With transition-state theory on ωB97M-V//r2SCAN+rVV10, we obtain for the reaction [C4H9S]* + Ru(tmm)(CO)3 → [C4H9S]Ru(tmm)(CO)2* + CO (Ru(tmm)(CO)3 = tricarbonyl(trimethylenemethane)ruthenium) at a full inhibitor layer of butanethiol (bound by BuSH + F* → C4H9S* + HF; 4.2 per nm²) on F-terminated amorphous HfO₂ (6.7 F nm⁻²) (1.19 nm² cell, gas at 10 Pa) (remark: not checked against measurements; an unconfirmed saddle; one patch of a glass that a learned potential made; the slab has a lower form; with estimated vibrations) a lg(r_net / s⁻¹) per site, competing pathways excluded, T = 150 °C of -18.1, a lg(r_net / s⁻¹) per site, competing pathways excluded, T = 250 °C of -14.8 and a lg(r_net / s⁻¹) per site, competing pathways excluded, T = 350 °C of -12.6.
Calculations on the reaction CHO2* + H2 → HCOOH + H* at a full inhibitor layer of HCOOH (bound by HCOOH → CHO2* + ½ H2; 5.6 per nm²) on bare TiN(100) surface (1.78 nm² cell, gas at 10 Pa) with transition-state theory on r2SCAN+rVV10 (remark: this method missed its lab check on layers' densities and losses; a higher saddle may lie on the way) yield a lg(r_net / s⁻¹) per site, competing pathways excluded, T = 150 °C of -26.9, a lg(r_net / s⁻¹) per site, competing pathways excluded, T = 250 °C of -20.3, a lg(r_net / s⁻¹) per site, competing pathways excluded, T = 350 °C of -15.8 and a lg(r_net / s⁻¹) per site, competing pathways excluded, T = 450 °C of -12.6.
With transition-state theory on rev-vdW-DF2//r2SCAN+rVV10, we obtain for the reaction CHO2* + H2O → HCOOH + OH* at a full inhibitor layer of HCOOH (bound by HCOOH → CHO2* + ½ H2; 7.4 per nm²) on bare W(110) (1.48 nm² cell, gas at 10 Pa) (remark: r2SCAN+rVV10 missed its lab check on layers' densities and losses; the loss may only thin the layer) a lg(r_net / s⁻¹) per site, competing pathways excluded, T = 150 °C of -7.2, a lg(r_net / s⁻¹) per site, competing pathways excluded, T = 250 °C of -4.5, a lg(r_net / s⁻¹) per site, competing pathways excluded, T = 350 °C of -2.8 and a lg(r_net / s⁻¹) per site, competing pathways excluded, T = 450 °C of -1.5.
Calculations on the reaction O-[C10H23Si]* + HfCp(NMe2)3 → O-Hf(C5H5)(NMe2)2* + [C10H23Si]NMe2 (HfCp(NMe2)3 = (cyclopentadienyl)tris(dimethylamido)hafnium) at a full inhibitor layer of (dimethylamino)dimethyl(octyl)silane (bound by SiMe2(nOct)(NMe2) + H* → SiC10H23* + C2H7N; 2.8 per nm²), less one molecule per cell, on a-SiO₂ with an OH site density of 4.1 sites/nm² (1.45 nm² cell) with r2SCAN+rVV10 (remark: not checked against measurements; one patch of a glass that a learned potential made; the reference layer relaxed to a lower form; the slab has a lower form) yield a TS energy relative to separated reactants of 2.00 eV, an Ea from the adsorbed state of 2.84 eV, a reaction energy to the adsorbed products, relative to the separated reactants of 0.82 eV and an overall reaction energy, separated reactants to separated products of 0.03 eV.
Calculations on the reaction [C4H7O2]* + HfCp(NMe2)3 → NMe2* + [C4H7O2]Hf(C5H5)(NMe2)2* (HfCp(NMe2)3 = (cyclopentadienyl)tris(dimethylamido)hafnium) at a full inhibitor layer of butanoic acid (bound by nPrCOOH → C4H7O2* + ½ H2; 6.1 per nm²), less one molecule per cell, on bare Cu(111) (1.48 nm² cell, gas at 10 Pa) with transition-state theory on rev-vdW-DF2//r2SCAN+rVV10 (remark: not checked against measurements; a structure isn't fully relaxed; a surface atom is drawn up, over an unknown barrier; from a constrained structure, not a true saddle; with estimated vibrations) yield a log10(k/s⁻¹) from the adsorbed state at 250 °C of -24.7.
Calculations on the reaction MoCp2H2 → MoH(C5H5)2* + H* (MoCp2H2 = bis(cyclopentadienyl)dihydridomolybdenum) on a-Ta₂O₅ with an OH site density of 4.7 sites/nm² (1.27 nm² cell) with HSE06-D3(BJ)//r2SCAN+rVV10 (remark: r2SCAN+rVV10 missed its lab check on barriers; one patch of a glass that a learned potential made; the slab has a lower form) yield an Ea from the adsorbed state of 1.95 eV and a TS energy relative to separated reactants of 0.35 eV.
With transition-state theory on optB88-vdW//r2SCAN+rVV10, we obtain for the reaction O-H* + HfCl4 → O-HfCl3* + HCl at a full inhibitor layer of aniline (bound by aniline + OH* → C6H6N* + H2O; 4.9 per nm²), less one molecule per cell, on (0001) facet of wurtzite-type ZnO bearing 5.6 bridging hydroxyl (OH) groups per square nanometer (1.44 nm² cell, gas at 10 Pa) (remark: not checked against measurements; from a constrained structure, not a true saddle; the polar slab has an unscreened field; the reference layer relaxed to a lower form; the true top may be higher; with estimated vibrations) a log10(k/s⁻¹) from the adsorbed state at 250 °C of -2.1.
Calculations on the reaction Cl* + Hf(NEtMe)4 → NEtMe* + HfCl(NEtMe)3 (Hf(NEtMe)4 = tetrakis(ethylmethylamido)hafnium) on β-Si3N4(0001) with 6.0 Cl and 6.0 NH per nm² (1.50 nm² cell, gas at 10 Pa) with transition-state theory on optB88-vdW//r2SCAN+rVV10 (remark: r2SCAN+rVV10 missed its lab check on sticking probabilities) yield a lg(r_net / s⁻¹) per site, competing pathways excluded, T = 150 °C of -25.9, a lg(r_net / s⁻¹) per site, competing pathways excluded, T = 250 °C of -22.2, a lg(r_net / s⁻¹) per site, competing pathways excluded, T = 350 °C of -19.6 and a lg(r_net / s⁻¹) per site, competing pathways excluded, T = 450 °C of -17.8.
With transition-state theory on HSE06-D3(BJ)//r2SCAN+rVV10, we obtain for the reaction [C2H3O2]* + MoO2(acac)2 → acac* + [C2H3O2]MoO2(acac)* (MoO2(acac)2 = bis(acetylacetonato)dioxomolybdenum) at a full inhibitor layer of acetic acid (bound by AcOH + OH* → C2H3O2* + H2O; 5.4 per nm²) on a-Al₂O₃ with an OH site density of 7.2 sites/nm² (1.11 nm² cell, gas at 10 Pa) (remark: not checked against measurements; a higher saddle may lie on the way; crowded by its periodic images; from a constrained structure, not a true saddle; one patch of a glass that a learned potential made; the reference layer relaxed to a lower form; the slab has a lower form; with estimated vibrations) a log10(k/s⁻¹) from the adsorbed state at 250 °C of -21.9.
With transition-state theory on rev-vdW-DF2//r2SCAN+rVV10, we obtain for the reaction HfCp(NMe2)3 → Hf(C5H5)(NMe2)2* + NMe2* (HfCp(NMe2)3 = (cyclopentadienyl)tris(dimethylamido)hafnium) on Ru(0001)-(2×2)-O (0.25 ML, hcp sites) (1.01 nm² cell, gas at 10 Pa) (remark: this method missed its lab check on sticking probabilities; crowded by its periodic images; the adsorbed molecule has a nearly broken bond; the product can fall back, so it assumes a further step that takes 1 s) a lg(r_net / s⁻¹) per site, competing pathways excluded, T = 150 °C of 4.1, a lg(r_net / s⁻¹) per site, competing pathways excluded, T = 250 °C of 3.1, a lg(r_net / s⁻¹) per site, competing pathways excluded, T = 350 °C of -0.3 and a lg(r_net / s⁻¹) per site, competing pathways excluded, T = 450 °C of -2.8.
Calculations on the initial uptake of dichlorobis(cyclopentadienyl)hafnium with no inhibitor on disordered RuO2 layer on Ru(0001), with 3.8 OH per nm² (a model of ruthenium's native oxide) versus amorphous SiO2 with 4.1 OH per nm² (precursor at 10 Pa) with transition-state theory on optB88-vdW//r2SCAN+rVV10 (no better than guessing on published processes) (remark: r2SCAN+rVV10 missed its lab check on sticking probabilities; first steps on ideal surfaces, not a film's selectivity; one patch of a glass that a learned potential made; the limits are for a further step that takes 1 s or no time; the reference surface relaxed to a lower form; the slab has a lower form; this approach missed its lab check on selectivity; uptake on SiO2 may be too low) yield a lower limit of log10 of the uptake rate on oxidised Ru over that on SiO₂ at 150 °C of 0.0 and a log10 of the oxidized-Ru/SiO₂ uptake rate ratio, upper limit, at 150 °C of 1.1.
With RPBE//r2SCAN+rVV10, we obtain for a full inhibitor layer of aniline (bound by aniline → C6H6N* + H*) on adsorbate-free (111) surface of CoSi₂ whose outermost trilayer is Si-Co-Si (1.10 nm² cell, 3.6 molecules per nm²) (remark: r2SCAN+rVV10 missed its lab check on layers' densities and losses) an average energy change of the reaction per molecule of -0.01 eV.